DFT results

| Crystal | Case | Method | Remark | Result |
|---|---|---|---|---|
| thermal ALD of WSi2 on Si-terminated tetragonal WSi2(112) from W((CH3)3CN)2(N(CH3)2)2, then SiH4, then H2 | doses: 10 Pa for 2 s then 100 Pa for 10 s then 100 Pa for 10 s, with 5 s purges | a mean-field microkinetic model on optB88-vdW//rev-vdW-DF2 (worse than guessing on published processes) | this model missed its lab check; growth from the precursor alone may be false; the model has no sink for the precursor's carbon, so any that stays limits growth; saturation is unsure, as dense layers rebuild the surface; no growth of WSi2, with solid Si3N4 favoured; that may be false, as this functional puts deposition too far uphill; not yet steady | net Si loading per cycle at T = 200 °C 0.00 atoms/nm²; net W loading per cycle at T = 200 °C 0.00 atoms/nm²; net Si loading per cycle at T = 300 °C 0.017 atoms/nm²; net W loading per cycle at T = 300 °C 0.0083 atoms/nm² |
| TiSi₂ thermal ALD (TiBr₄ → SiHCl₃ → H₂) on Si-terminated C54-TiSi₂(111) | doses: 10 Pa for 2 s then 100 Pa for 10 s then 100 Pa for 10 s, with 5 s purges | a mean-field microkinetic model on r2SCAN+rVV10//rev-vdW-DF2 (worse than guessing on published processes) | this model missed its lab check; saturation is unsure, as dense layers rebuild the surface; etching; that may be false, as this functional puts deposition too far uphill; the amount may depend on the film's assumed reach | net Si loading per cycle at T = 400 °C -10 atoms/nm²; net Ti loading per cycle at T = 400 °C -5.0 atoms/nm² |
| thermal ALD of TaSi2 on Si-terminated TaSi2(10-12) from TaI5, then SiHCl3, then H2 | doses: 10 Pa for 2 s then 100 Pa for 10 s then 100 Pa for 10 s, with 5 s purges | a mean-field microkinetic model on RPBE//rev-vdW-DF2 (worse than guessing on published processes) | this model missed its lab check; growth from the precursor alone may be false; saturation is unsure, as dense layers rebuild the surface; etching; that may be false, as this functional puts deposition too far uphill | net Si loading per cycle at T = 300 °C -0.94 atoms/nm²; net Ta loading per cycle at T = 300 °C -0.47 atoms/nm² |